Computed values

Task: estimate the r2SCAN result for O interstitial at the 53° asymmetric GB (12 -10 -2 3)/(-4 -6 10 13) in hcp Ru (site ranked 3 of 161 from the most stable by a learned potential, 0.77 solute atoms per nm²).
Answer: closest O-Ru approach 2.05 angstrom, Bader charge of the O solute -1.01 e and O solute Voronoi volume 11.5 Å3